First-principles data

AsP₂Ta₃ (P6̄m2, no. 187) | SOGGA | electronic density of states near the Fermi level (within about 0.4 eV) 0.179 states/eV per atom